Calculated properties

Within harmonic transition-state theory on optB88-vdW//rev-vdW-DF2, the reaction hfac* + CH3OH* → Hhfac* + CH3O* on Ir(211) (Hhfac: hexafluoroacetylacetone (enol), hfac: hexafluoroacetylacetonate) (remark: the same calculation in rev-vdW-DF2 missed its lab check on barriers) is found to have a log10 k$_{fwd}$ (s⁻¹ per site, unit coverages) at 200 °C of 11.0, a log10 k$_{fwd}$ (s⁻¹ per site, unit coverages) at 300 °C of 11.0, a log10 k$_{fwd}$ (s⁻¹ per site, unit coverages) at 400 °C of 11.1 and a log10 of the reverse rate coefficient in s⁻¹ per surface site at 300 °C, for unit coverages of the reacting species of 9.0.

the reaction Ru(cymene)(chd)* + O* → Ru(cyclo[CH2CHCHCHCHCH])(cymene)* + OH* on Ru(0001) precovered with 7.5 O per nm² (1.59 nm² cell, chd: 1,3-cyclohexadiene, cymene: p-cymene) was studied in harmonic transition-state theory on r2SCAN+rVV10//rev-vdW-DF2 (remark: the same calculation in rev-vdW-DF2 missed its lab check on clean surfaces' barriers; includes a transfer of charge that depends on the cell, and is probably overstated; may be too fast, as any rise to the separated fragments isn't counted), where its log10 k$_{fwd}$ (s⁻¹ per site, unit coverages) at 200 °C equals 8.0, its log10 k$_{fwd}$ (s⁻¹ per site, unit coverages) at 300 °C equals 8.8 and its log10 k$_{fwd}$ (s⁻¹ per site, unit coverages) at 400 °C equals 9.3.